Formula; Symmetry; Case; Method; Result
Cu2FCl; #123; -; PBE+U; volume 14.3 A^3/atom
BiFe2AlO6; #146; -2.4% biaxial strain in the (0001) plane, other dimensions held; DFT-PBE; "mean NN distance 1.954 Å; shortest Al nearest-neighbour distance 1.926 Å; d_max from Al to its first coordination shell 1.938 Å"